DFT-LDA run on TiZrSi2O8 in I-4m2 finished: theoretical lowest direct band-gap energy E_dir = 2.483 eV